First-principles data

HSE06 run on MgCdSe2 in R3m, interstitial Se finished: E(2+/0) - E_VBM = 0.22 eV, E_CBM - E(2+/0) = 2.09 eV
HSE06 run on BaSrZn2O2Se2 in P3m1, Al_Zn, Wyckoff position 1c at (2/3, 1/3, 0.77) finished: E(+/0) - E_VBM = 3.11 eV, E_CBM - E(+/0) = 0.03 eV